Crystal; System; Theory; Remark; Common logarithm of the rate constant of the back reaction in s⁻¹ per site, at 300 °C and unit coverages
the reaction O2* → 2 O* on Ru(0001) precovered with 1.3 hfac per nm²; 1.59 nm² cell, hfac: hexafluoroacetylacetonate; harmonic transition-state theory on RPBE//rev-vdW-DF2; no saddle was found on the path; -20.1
conversion of adsorbed O₃ to adsorbed O₂ plus adsorbed oxygen on Ir(211) covered beforehand by 1.6 hfac per nm²; 1.82 nm² cell, hfac: hexafluoroacetylacetonate; harmonic transition-state theory on optB88-vdW//rev-vdW-DF2; "the same calculation in rev-vdW-DF2 missed its lab check on clean surfaces' barriers; a stray imaginary mode, so a lower structure may lie near; no saddle was found on the path; may be too fast, as any rise to the separated fragments isn't counted"; -10.2
NH₃* → NH₂* + H* on Mo(110) precovered with 12.5 CO/nm²; 1.12 nm² cell; harmonic transition-state theory on r2SCAN+rVV10//rev-vdW-DF2; the same calculation in rev-vdW-DF2 missed its lab check on clean surfaces' barriers; 0.3
the reaction CH3CHCHC(CH3)O* → CH3CCHC(CH3)O* + H* on Al/Cu-terminated θ-CuAl2(101); -; harmonic transition-state theory on RPBE//rev-vdW-DF2; the surface itself rearranges; 11.4
dissociation of adsorbed Al(N(CH₃)₂)(ethylcyclopentadienyl) into adsorbed Al(ethylcyclopentadienyl) and adsorbed N(CH₃)₂ on the Al/Ru-terminated (110) surface of RuAl; -; harmonic transition-state theory on RPBE//rev-vdW-DF2; -; 4.6